First-principles data

TiSi (#62), stoichiometric crystal by RPBE + transition-state theory with r2SCAN vibrations (remark: the same calculation in r2SCAN missed its lab check on diffusion in compounds; leaves out a mechanism that could be faster; a lower path may exist) -> Ea(Df.u., ∥ c, 300 °C) for net transport of whole formula units, non-tracer 5.33 eV, log10 Dc of whole formula units (Dc in cm²/s, net transport along c, not tracer) at 100 °C -70.3, log10 Dc of whole formula units (Dc in cm²/s, net transport along c, not tracer) at 300 °C -45.2, log10 Dc of whole formula units (Dc in cm²/s, net transport along c, not tracer) at 400 °C -38.3
diamond (C), erbium at a substitutional site, μ_Er = 0 eV and μ_C = 0 eV, referenced to the elements by r2SCAN with HSE06 band edges (remark: not converged with the cell's size; the defect may not keep this charge in a larger cell; an unsure finite-size correction; the guest's 4f shell is frozen; not checked against measurements) -> energy of formation for net charge +3 with the electron chemical potential at the VBM 15.20 eV
pristine am-InGaZnO4 surface, surface Zn atom (bonded to 3 O, and to N of the adsorbate; 1.5 Å below the adsorbate-free surface's top heavy atom; one of 2 alike) beside intact adsorbed SiMe2(NMe2)2, coverage 0.86 per nm² by r2SCAN ΔSCF on r2SCAN+rVV10 geometries (remark: its lab check passed, but had no case like this; one small patch, and a learned potential made the glass) -> Zn 2p3/2 core-level shift with respect to the substrate line 0.32 eV, Zn 2p3/2 CLS in the initial-state approximation, relative to the substrate peak 0.31 eV, final-state component of the Zn 2p3/2 CLS (referenced to the substrate line) 0.01 eV
Mg-Zr co-doped wurtzite AlN with 16.7% Mg and 16.7% Zr on the cation sites, (0001) film at -2% biaxial strain, one quasi-random Al32Mg8Zr8N48 cell by r2SCAN+rVV10 (remark: this method missed its lab check) -> high-frequency relative permittivity ε∞ perpendicular to c 4.93, εzz^∞ (z ∥ c) 5.14
the reaction CH3NC(CH3)O* → CH3C(O)NCH2* + H* on Ru(0001) by r2SCAN+rVV10//rev-vdW-DF2 (remark: not checked against measurements) -> ΔEr (each adsorbed species calculated separately) -0.34 eV
clean (111) surface of iridium, C atom (in C14H17Ru; bonded to 3 C and Ru; one of 2 alike) of the adsorbed product of the step Ru(EtCp)2 → C14H17Ru* + H* (Ru(EtCp)2 dissociates at a C-H bond of an ethyl's CH3), coverage 0.98 per nm² by r2SCAN on r2SCAN+rVV10 geometries (remark: the product may have lower forms) -> ground-state partial charge on C from Bader analysis -0.07 e, C Bader charge (core-hole state, incl. hole charge) -1.19 e, Bader electron gain ΔN of the adsorbate in response to core ionization (overestimates the transferred charge) 0.64
h-BN, Pd incorporated on the B sublattice (Pd_B) by DD-RSH-CAM -> zero-phonon transition energy for hole capture by the q = -1 defect 3.39 eV, reorganisation energy λ for hole capture by a centre of charge -1 0.52 eV, mean phonon energy Eph for capture of a hole by the -1 charge state 113 meV, lower bound on the electron–phonon coupling strength (Huang–Rhys S) for hole capture at defect charge -1 4.6, classical energy barrier for hole capture by multiphonon emission at charge -1 3.95 eV, emission peak energy for radiative hole capture in charge state -1 2.87 eV
gaseous AlMe2(Me-amd), name: (N,N'-dimethylacetamidinato)dimethylaluminium by B2GP-PLYP-D3(BJ)//ωB97X-D3(BJ) (remark: not checked against measurements) -> vertical IE 8.10 eV, ionization energy (adiabatic) 7.78 eV